monoclinic CuC6O2NH4 (space group P21/c, #14)
functional: r2SCAN+rVV10
magnetic moment: 0.00 μB per atom

monoclinic CaSb2 (space group C2/m, #12)
functional: r2SCAN+rVV10
magnetic moment: 0.00 μB per atom

tetragonal MgRb2Br4 (space group I4/mmm, #139)
functional: r2SCAN+rVV10
magnetic moment: 0.00 μB per atom

CuCd2AlS4 (space group I-4)
functional: DFT-r2SCAN
magnetic moment: 0.00 μB per atom

hexagonal SiP (space group P63/mmc, #194)
functional: r2SCAN+rVV10
magnetic moment: 0.00 μB per atom

orthorhombic PbGe3Se4 (space group Pmn21, #31)
functional: r2SCAN+rVV10
magnetic moment: 0.00 μB per atom

Pb3As2Te2S4 (space group R-3m)
functional: r2SCAN+rVV10
magnetic moment: 0.00 μB per atom

rhombohedral AlGeO2 (space group R-3m, #166)
functional: DFT-r2SCAN
magnetic moment: 0.00 μB per atom

triclinic SrSi7P10 (space group P1, #1)
functional: DFT-r2SCAN
magnetic moment: 0.00 μB per atom

tetragonal ZnZr8Hf2Sb5 (space group I422, #97)
functional: DFT-r2SCAN
magnetic moment: 0.00 μB per atom

orthorhombic Mo2WNb2 (space group Cmcm, #63)
functional: DFT-r2SCAN
magnetic moment: 0.00 μB per atom

triclinic ZrCd7Ag16Si8O32 (space group P1, #1)
functional: DFT-r2SCAN
magnetic moment: 0.00 μB per atom

cubic Zn3CdSe4 (space group P-43m, #215)
functional: r2SCAN+rVV10
magnetic moment: 0.00 μB per atom

ThHfN2 (space group R-3m)
functional: DFT-r2SCAN
magnetic moment: 0.00 μB per atom

triclinic NbGa7Cu8O16 (space group P1, #1)
functional: DFT-r2SCAN
magnetic moment: 0.00 μB per atom

CaAgP (space group P-62m)
functional: DFT-r2SCAN
magnetic moment: 0.00 μB per atom

orthorhombic YLaSe3 (space group Pnma, #62)
functional: DFT-r2SCAN
magnetic moment: 0.00 μB per atom

RuIn2 (space group Fm-3m)
functional: DFT-r2SCAN
magnetic moment: 0.00 μB per atom

monoclinic InPt11Ge24 (space group P2/m, #10)
functional: DFT-r2SCAN
magnetic moment: 0.00 μB per atom

Tb2GaTe (space group Cmcm)
functional: DFT-r2SCAN
remark: 4f moments left out
magnetic moment: 0.00 μB per atom

orthorhombic CdYCsSe3 (space group Cmcm, #63)
functional: DFT-r2SCAN
magnetic moment: 0.00 μB per atom

orthorhombic Pd4Hf3P3 (space group Pnma, #62)
functional: DFT-r2SCAN
magnetic moment: 0.00 μB per atom

monoclinic Mo3Ba4O10 (space group P21, #4)
functional: DFT-HSE06
magnetic moment: 0.00 μB per atom

chalcopyrite ZnGeAs2 (space group I-42d)
functional: r2SCAN+rVV10
magnetic moment: 0.00 μB per atom